First-principles data

When a neutral Zn vacancy (next to 4 Se) in Cd2Zn2SSe3 [Amm2] (32-atom cell) is calculated with DFT (LDA) (remark: doubtful: the moment doesn't fit the electron count, so bands are partly filled on this k-mesh), the net spin moment of the cell is 0.521 μB and the largest spin moment on one atom is 0.108 μB.
We ran MGGAC on a neutral Ga-on-Ni antisite defect in AgNi2GaF8 [Cmmm] (calculated in a cell of 24 atoms) (remark: doubtful: the moment doesn't fit the electron count, so bands are partly filled on this k-mesh) and found that its net spin moment of the cell is 5.343 μB and its largest spin moment on one atom is 1.756 μB.
We ran optPBE-vdW on Mg substituting for Sc in NaScP2S6 [Fdd2] (1 out of 4) and found that its net spin moment of the cell is 0.972 μB and its largest spin moment on one atom is 0.065 μB.
We ran BEEF-vdW on Zn substituting for Ga (site 3 of 4) in CdGa5Al5O16 [Cm] (1 in 5) and found that its net spin moment of the cell is 0.999 μB and its largest spin moment on one atom is 0.173 μB.